Simulation summary

DD-PBE0 predicts that a molecule of O2 occupying an interstice of an amorphous InGaZnO4 network quenched at 270 kelvin per picosecond (cavity-adjacent site, triplet η¹-O2 when q = 0, terminal O not metal-coordinated, bound O at r(In–O) = 2.59 Å, EC − EF = 0, relative to O2(g)) (remark: a learned potential made the glass; not checked against measurements, and a related check on crystals missed; without dispersion; one site in one model) has a defect formation energy, q = 0 of 0.71 eV, a defect formation energy, q = -1 of -0.77 eV and a defect formation energy, q = -2 of -1.27 eV. rev-vdW-DF2 predicts that CH3NC surface species on a RuAl(100) slab with aluminum termination (remark: this method missed its lab check) has a formation energy relative to CH4(g), NH3(g) and H2(g) of 2.71 eV. rev-vdW-DF2 gives cyclic CCH(O)CH2CH2CCHCHCH adsorbed on the Rh(111) surface (remark: this method missed its lab check) a formation energy relative to H2O(g), CH4(g) and H2(g) of 7.09 eV. RPBE//rev-vdW-DF2 predicts that Al(CH3) adsorbed on the Ru(0001) surface (remark: the same calculation in rev-vdW-DF2 missed its lab check) has an energy of formation from Al(s), CH4(g) and H2(g) of -0.64 eV.